Computed values

crystal, space group, case, functional, ionization potential [eV]
rhombohedral Zn2Hg2CdS5, R3m, "(11-20)-oriented surface, 8.0 Å thick film", PBEsol, 5.88